First-principles data

According to DFT-PBEsol, SnSi4C5 [P3m1] (+1.5% uniaxial strain along [11-20]) has a volume of 11.5 Å³/atom. At the DFT-PBEsol level, Ba2SrTi3O9 [P4mm] shows a volume of 12.4 Å³/atom. At the HSE06@PBE level, Ga3As2Sb [Imm2] ((100) biaxial strain, ε = -2%) shows a calculated band gap of 0.91 eV. According to DFT (LDA), Pt7NiGe2Si6 [Pm] has a calculated band gap of 0.00 eV. At the SevenNet-l3i5+D3(BJ) (machine-learned potential) level, MgLaScO4 [I4mm] shows a volume of 12.3 Å³/atom. At the PBE+D3(BJ) level, alpha-gallia (uniaxial strain ε = -2.4% along [11-20]) shows a calculated band gap of 2.84 eV. In the lab, unstrained Ga2O3 (α, corundum, R-3c) shows a band gap of 5.1 eV. According to PBE+D3(BJ), VPtS2Se2 [P-3m1] has a lattice constant a of 3.496 Å, a lattice constant c of 10.53 Å, a density of 6.976 g/cm³ and a mean distance to the nearest neighbour of 2.444 Å. According to DFT (r2SCAN), K2Cu2SeTe [P4mm] has a calculated band gap of 0.93 eV. At the PBE+U level, Gd2TlSi3 [Fddd] shows a formation energy of -0.31 eV/atom. At the DFT-PBE level, RuCoAg2 [Fm-3m] shows a formation energy of 0.73 eV/atom. At the SevenNet-0 (machine-learned potential) level, LaNbInC [P63mc] shows a bulk modulus of 79 GPa. According to MACE-MPA-0 (machine-learned potential), NaCoCl3 [Cmcm] (+1.6% biaxial strain in the (001) plane) has an energy relative to the unstrained cell of 2.213 meV/atom and a mean in-plane stress, positive in tension of 1.010 GPa.